Task: estimate the DFT (PBEsol) result for a La-for-U substitution (LaU) in InCo₂U₂ (P4/mbm) (1 in 12).
Answer: density of states within about 0.4 eV of the Fermi level 1.706 states/eV per atom

Task: estimate the SG4 result for a Sc-for-Ca substitution (ScCa) in Pd₃MgCa₂Sb₄ (P4̄m2) (1 in 8).
Answer: density of states within about 0.4 eV of the Fermi level 0.350 states/eV per atom

Q: What does r2SCAN50 give for a neutral Pb-on-Cd antisite in Cs3RbCd2Pb2 (Pm) (32-atom cell)?
A: The calculated widest gap near the Fermi level is 2.266 eV and the calculated gap between filled and empty levels is 2.266 eV.

Q: What does r2SCAN meta-GGA give for Hg₂Ca₃AsP₃ (Cm)?
A: The mean distance from As to its 6 nearest neighbours is 2.877 Å and the mean distance from P to its 6 nearest neighbours is 2.832 Å.

Q: What does TM give for a neutral O-site vacancy (VO) (next to 1 Bi and 1 Sc) in BiScO₃ (P1̄) (30-atom cell, from the pure elements) (remark: doubtful: it includes the strain energy of another functional's geometry)?
A: The formation energy is 3.59 eV.

Q: What does rev-vdW-DF2 give for an In-for-Mo substitution (InMo) (next to 6 S) in MoTiS₃Te (P3m1) (1 in 6)?
A: The substitution energy is 3.64 eV.

Task: estimate the DFT-LDA result for the (010) surface plane of CuNiZr₂ (P2₁/m) (8.3 Å film).
Answer: work function 4.07 eV

Q: What does BEEF-vdW give for a neutral Al-site vacancy (VAl) (site 3 of 8) in Al₈PAs₅Sb₂ (Cm) (32-atom cell) (remark: doubtful: the moment doesn't fit the electron count, so bands are partly filled on this k-mesh)?
A: The net spin moment of the cell is 1.337 μB and the largest spin moment on one atom is 0.154 μB.